Simulation summary

r²SCAN+rVV10 shifted to the HSE06 gap run on Pa1 Pu3 S8 Tl3 in R-3m finished: ordinary index no at 589 nm (E ⊥ c) = 2.75, real part of the refractive index for E ∥ c at 589 nm = 2.46
r²SCAN+rVV10 shifted to the HSE06 gap run on C20H16Cl4 in P-1 finished: principal refractive index at 589 nm (15° from a) = 1.70, refractive index at 35° from [001] at a wavelength of 589 nm = 1.93, n (λ = 589 nm, E at 53° to b) = 1.98
r²SCAN shifted to the HSE06 gap run on Ba3 O7 Ti2 in Fmm2 finished: RI at 589 nm (along a) = 2.20, refractive index for 589 nm light polarised parallel to the b-axis = 2.25, real part of the refractive index for E ∥ c at 589 nm = 2.17
r²SCAN+rVV10 shifted to the HSE06 gap run on AgPd2AuF8 in P-1 finished: n (λ = 589 nm, E at 37° to b) = 1.60, principal refractive index at 589 nm (51° from a) = 1.98, refractive index at 41° from [001] at a wavelength of 589 nm = 1.65